First-principles data

1. amorphous SiO2 with 4.1 OH/nm², band of the antisymmetric C-H stretch of CH2 bonded to two C (2 modes per cell) at the reacting site after the step O-H* + SiMe3(NC4H8) → O-SiMe2(NC4H8)* + CH4, 1.5 nm² per periodic cell: r2SCAN+rVV10 (remark: such values missed their lab check in r2SCAN+rVV10; one small patch, and a learned potential made the glass; the product may have lower forms) intensity-weighted mean harmonic frequency 3103 cm^-1, anharmonic wavenumber estimated from a Morse potential 2975 cm^-1, harmonic band position after H → D exchange 2300 cm^-1
2. Si(110) surface with every top-layer atom capped by a single H, one impact of a neutral 25 eV Ar atom, straight down the normal, aimed 1.30 Å off the H atom sitting 1.2 Å above the top and 1.31 Å off the Si atom at the top, slab at 0 K, depth measured downward from the host's highest atom, negative above: r2SCAN molecular dynamics (remark: one trajectory, not a mean) projectile nearest-neighbour distance after 365.3 fs 3.17 Å
3. the reaction CH2C(O)CHC(O)O* → CHC(O)CHC(O)O* + H* on Rh(100): rev-vdW-DF2 (remark: this method missed its lab check) Ea from the adsorbed reactant 0.79 eV
4. amorphous HfO2 with 6.7 OH per nm², recoil ejection of Hf(OH) from the surface, kick along the outward normal to the group Hf(OH) as a whole, which has 5 Hf-O bonds to the surface and whose Hf lies 3.64 Å below the highest atom, 1.19 nm² cell at 0 K, one trajectory after a recoil of 21.96 eV, the departing fragment being the kicked atoms with any ligands that hung on them, less any that have broken away: r2SCAN molecular dynamics (remark: may be off, as the trajectory didn't conserve energy well; a learned potential made the glass) kinetic energy of the departing fragment along the surface normal at t = 11.8 fs 20.09 eV, kinetic energy of the departing fragment along the surface normal at t = 23.8 fs 16.78 eV, kinetic energy of the departing fragment along the surface normal at t = 35.8 fs 13.59 eV, kinetic energy of the departing fragment along the surface normal at t = 50.8 fs 10.64 eV, kinetic energy of the departing fragment along the surface normal at t = 65.8 fs 9.50 eV, kinetic energy of the departing fragment along the surface normal at t = 83.31 fs 7.89 eV